[vdW-DF-cx] PbHgZn2Se4 (P3m1): energy of formation = -0.40 eV per atom
[r2SCAN] CGe2Si5 (Pmm2, No. 25): energy of formation = 0.22 eV per atom
[r2SCAN] Pb2Zn3STe4 (R3m): energy of formation = -0.44 eV per atom
[PET-OMat-S (machine-learned potential)] In4Sn3 (R-3m, No. 166) (remark: doubtful: it relaxed to a cell whose proportions differ from the given one's by over 8%): energy of formation = 0.04 eV per atom
[SOGGA] Ga5N2PSb2 (R3m, No. 160) (remark: doubtful: it includes the strain energy of another functional's geometry): energy of formation = 0.07 eV per atom
[PET-OMAD-S (machine-learned potential)] Zr6AgSn (Pm-3, No. 200): energy of formation = -0.23 eV per atom
[LDA] Cu3ZnAl2 (P4/mmm, No. 123) (remark: doubtful: it includes the strain energy of another functional's geometry): energy of formation = -0.17 eV per atom
[optPBE-vdW] Ca3Y (P4/nmm, No. 129): energy of formation = 0.03 eV per atom
[PBEsol] Ru2PO5 (I41/amd, No. 141): energy of formation = -1.30 eV per atom
[TPSS] Na2PdNiH6 (P-3m1, No. 164) (remark: doubtful: it includes the strain energy of another functional's geometry): energy of formation = -0.11 eV per atom
[PET-OMat-S (machine-learned potential)] NbIrNiAl (P42/mmc): energy of formation = -0.46 eV per atom
[r2SCAN] Hf3GaC (Pm-3m, No. 221): energy of formation = -0.56 eV per atom
[RPA@r²SCAN] Ta2W3Ti2 (R-3m, No. 166): energy of formation = 0.05 eV per atom
[r2SCAN] Sc3CoPb3Ge2 (P-62m): energy of formation = -0.25 eV per atom
[SevenNet-0+D3(BJ) (machine-learned potential)] Na4SrTe2F2 (P4/mmm, No. 123): energy of formation = -1.64 eV per atom
[PBE+U] Gd3Cu3Ga8 (Immm, No. 71): energy of formation = -0.46 eV per atom
[PBEsol] W2MoO6 (P-31m, No. 162): energy of formation = -1.92 eV per atom
[RPA@r²SCAN] MgAl2B6 (P6/mmm, No. 191): energy of formation = -0.14 eV per atom
[MACE-MPA-0 (machine-learned potential)] Pb2Lu2O5 (P4/mmm): energy of formation = -2.42 eV per atom
[PBEsol] PdNi6Sn4 (P3m1): energy of formation = -0.22 eV per atom
[PBEsol] Ba5YC6 (C2/m, No. 12): energy of formation = 1.21 eV per atom
[PBEsol] InSnCu2 (P-3m1), P-3m1 order with 75% unlike pairs: energy of formation = -0.02 eV per atom
[r²SCAN+D3(BJ)] C18H4I4N4S4 (P-1, No. 2): energy of formation = 0.12 eV per atom
[vdW-DF2] MnPdO4 (C2/m, No. 12) (remark: doubtful: it includes the strain energy of another functional's geometry): energy of formation = -1.17 eV per atom
[LDA] C24Cl16N2 (P21/c) (remark: doubtful: it includes the strain energy of another functional's geometry): energy of formation = -0.03 eV per atom
[r2SCAN] Sr2Fe4GeP3 (Amm2, No. 38): energy of formation = -0.56 eV per atom
[PBEsol] MgCuInTe3 (Cm, No. 8): energy of formation = -0.40 eV per atom
[LDA] InGa4P4Sb (Imm2, No. 44) (remark: doubtful: it includes the strain energy of another functional's geometry): energy of formation = -0.26 eV per atom
[BEEF-vdW] Ta2Ge (I4/mcm, No. 140) (remark: doubtful: it includes the strain energy of another functional's geometry): energy of formation = -0.25 eV per atom
[MACE-MPA-0 (machine-learned potential)] RhNiAgTi3 (Amm2, No. 38): energy of formation = -0.31 eV per atom
[HSE06] BaSiBr6 (Fm-3m, No. 225): energy of formation = -1.21 eV per atom
[rev-vdW-DF2] Cl3F (Cmc21, No. 36): energy of formation = -0.36 eV per atom